Simulation summary

TaCo3CuAs4 (space group Pm, no. 6) by r2SCAN+rVV10 => cell volume per atom 14.8 A^3/atom
SnSb2O7 (space group C2/c, no. 15) by r2SCAN+rVV10 => heat of formation -1.63 eV atom⁻¹